DFT results

crystal, space group, system, method, average distance between the defect Mg atom and 3 neighboring N atoms [Å], net integrated spin magnetization [Bohr magnetons]
beta-trisilicon tetranitride, P6_3/m, "nearest-neighbor Hf_Si–Mg_Si pair, q = -1, point group C1, approximately Cs", r2SCAN, 1.917, 1